DFT results

r2SCAN+rVV10 predicts that the reaction Hf-O + NH3 → Hf-NH2 + H-O of one molecule with one Hf-O bond in a-Hf2Si2O5N2 (at one 2.24 Å bond picked for a low transition state, with the attacked Hf bonded to 6 O, and the leaving O to 1 Si and 2 Hf at angles of 98° and 142° to the bond, before the molecule comes) (remark: a learned potential made the glass) has a Bader charge of the attacked Hf of 2.64 e and a Bader charge of the leaving O of -1.51 e.
r2SCAN+rVV10 predicts that the band of the wag of CH2 bonded to C and Ir (mixed with the rock of CH3 bonded to C; one mode per cell) at the reacting site before the step Et* + H* → C2H6 (earlier: C2H6 dissociates at a bond to H) on clean Ir(111) surface (cell area 1.0 nm²) (remark: not checked against measurements) has an infrared intensity (per cell, field normal to the surface) of 7.2 km/mol.
r2SCAN gives an O vacancy near the GeO2/Ge(001) interface (model 2) (1.5 Å into the Ge from interface 1, total charge 0, reaction: Ge-Ge + H2 → Ge-H + H-Ge) (remark: one path at one site in one model; the products have a lower arrangement; not checked against measurements) a reverse barrier of 1.28 eV and a reaction energy (final less initial state) of 1.19 eV.
r2SCAN predicts that an ordered alloy with chromium at a site fraction x = 1/16 on the copper sublattice of Cu (#225) (neutral Cu15Cr cell of space group Im-3m, uniaxial tension along [110], other stress components relaxed) has a distance between the Cu-Cu neighbours that the load stretches most (at 0% tensile strain) of 2.520 Å, a distance between the Cu-Cu neighbours that the load stretches most (at 1% tensile strain) of 2.549 Å, a distance between the Cu-Cu neighbours that the load stretches most (at 2.5% tensile strain) of 2.594 Å, a distance between the Cu-Cu neighbours that the load stretches most (at 5% tensile strain) of 2.672 Å, a distance between the Cu-Cu neighbours that the load stretches most (at 6.2% tensile strain) of 2.710 Å and a distance between the Cu-Cu neighbours that the load stretches most (at 7.5% tensile strain) of 2.751 Å.
HSE06 on r2SCAN geometries predicts that an O atom (bonded to 1 In, 1 Ga and 2 Zn; 3.26 Å from the defect) at interstitial H (charge +1; as a hydroxyl; nearest metals Ga at 2.3 Å, In at 2.5 Å, Ga at 2.8 Å, In at 2.9 Å and Zn at 3.0 Å) in amorphous 5:1:3 indium-gallium-zinc oxide (remark: such values missed their lab check; a learned potential made the glass; includes a lasting rearrangement of the glass) has a quadrupole coupling C_Q of ¹⁷O of -2.68 MHz.
DD-RSH-CAM gives Sr_Nb in B-Nb2O5 a highest stable charge of 3 e and a lowest stable charge of -3 e.
r2SCAN ΔSCF on r2SCAN+rVV10 geometries predicts that a Cl atom (bonded to P, and to Hf of the surface; one of 2 alike) of intact adsorbed PCl3 on hydroxylated monoclinic HfO2(-111), with 2.3 terminal OH and 2.3 bridging OH per nm² (coverage 0.76 per nm²) (remark: its lab check passed, but had no case like this; at best metastable, as a reacted form is lower) has a core-level Cl 2p3/2 binding energy (from the vacuum level of the adsorbate-free surface, calibrated to one measured line) of 205.53 eV.
r2SCAN+rVV10 predicts that adjacent substitutional niobium (on the molybdenum site) and oxygen (on the tellurium site) in free-standing monolayer 2H-MoTe2 (remark: not checked against measurements) has a binding energy (positive if they attract) (between neutral defects) of 0.39 eV.
r2SCAN gives a Ga atom (bonded to 4 O at 1.81 to 1.92 Å) in amorphous indium-gallium oxide (1:5 In:Ga) (melt-quench model no. 8, without defects) (remark: such values missed their lab check; a learned potential made the glass) a quadrupole coupling C_Q of ⁷¹Ga of 21.0 MHz and a field-gradient asymmetry η of 0.33.
r2SCAN predicts that the (H_i + Ga_Ti) complex in rutile TiO2 (#136) (in the q = 0 charge state) has a Bader charge of O (one atom 1.1 Å from the defect's centre) of -1.30 e, a Bader charge of O (one atom 1.7 Å from the defect's centre) of -1.19 e, a Bader charge of O (one atom 2.2 Å from the defect's centre) of -1.19 e, a Bader charge of O (one atom 2.4 Å from the defect's centre) of -1.19 e, a Bader charge of Ti (one atom 2.5 Å from the defect's centre) of 2.34 e and a Bader charge of O (mean over 2 atoms 2.7 Å from the defect's centre) of -1.19 e.
transition-state theory on r2SCAN+rVV10 predicts that a single In adatom on Ag(100) (remark: this method missed its lab check on barriers; the prefactor is assumed, and may be tenfold off) has a rate per path of exchange with a surface atom (25 °C) of 180 s⁻¹, a rate per path of exchange with a surface atom (100 °C) of 19000 s⁻¹, a rate per path of exchange with a surface atom (250 °C) of 3.9e+06 s⁻¹ and a rate per path of exchange with a surface atom (400 °C) of 7.5e+07 s⁻¹.
ωB97M-V/C-PCM//B3LYP-D4 predicts that the aqueous cleavage of the Si-C bond of Si(OH)2-CH2 in the ring Si(OH)2CH2(SiH2CH2) (a cluster model of SiC or SiCO) by OH⁻ (3 further explicit waters, etchant at 1 mol/L, associative path) (remark: this method missed its lab check) has a Gibbs energy of the reactant complex relative to the separated reactants (25 °C) of -3.8 kJ/mol, a Gibbs energy of the first transition state relative to the separated reactants (Si-O forms, 25 °C) of 38.7 kJ/mol, a Gibbs energy of the intermediate relative to the separated reactants (adduct, 25 °C) of 21.2 kJ/mol, a Gibbs energy of the second transition state relative to the separated reactants (Si-C breaks and H transfer, 25 °C) of 32.5 kJ/mol and a Gibbs energy of the product complex relative to the separated reactants (25 °C) of -164.4 kJ/mol.